Computed values

* net process consuming one Rh(CH2CHCH2)(CO)2(g) and 1/4 O2(g) and releasing 5/6 CH3CHCH2(g) and 5/2 CO(g) per atom of solid Rh deposited: r2SCAN+rVV10//rev-vdW-DF2 (remark: this method missed its lab check, putting depositions too far uphill) ZPE-uncorrected reaction energy (electronic energies only) 0.46 eV, Δ_rG at 200 °C, p_i = 1 bar for every gas -1.08 eV, Δ_rG at 300 °C, p_i = 1 bar for every gas -1.37 eV, Δ_rG at 400 °C, p_i = 1 bar for every gas -1.66 eV
* gaseous RuCl2Br2, name: dibromodichlororuthenium: r2SCAN-D4//ωB97X-D3(BJ) ΔE(singlet → triplet) excluding zero-point energy 0.15 eV, electronic spin-state splitting (quintet minus singlet) -0.01 eV
* clean Si(001)-2x1, reaction Si2H6(g) → Si2H5* + H* (dissociative adsorption; Si2H5 goes to the Si atom and H to the As atom) at the two atoms of one dimer (bare Si and bare As), cell cross-section 2.36 nm² parallel to the surface: transition-state theory on RPBE//r2SCAN+rVV10 (remark: r2SCAN+rVV10 missed its lab check on barriers; a lower path may exist) log10 r (r in s⁻¹ per free site), from the gas phase at 1 Torr and 400 °C -6.4, log10 r (r in s⁻¹ per free site), from the gas phase at 1 Torr and 600 °C -4.4, log10 r (r in s⁻¹ per free site), from the gas phase at 1 Torr and 800 °C -3.1, log10 r (r in s⁻¹ per free site), from the gas phase at 1 Torr and 1000 °C -2.2
* La-Ta co-doped m-ZrO2 (P21/c), 12.5 cat% La and 12.5 cat% Ta, fully relaxed, single Zr24La4Ta4O64 SQS: r2SCAN+rVV10 theoretical density 6.516 g cm⁻³, effective infrared-active mode frequency 317 cm^-1